First-principles data

- orthorhombic AsTaO$_4$ (space group Cmc2$_1$): hybrid DFT (HSE06) computed band gap 4.12 eV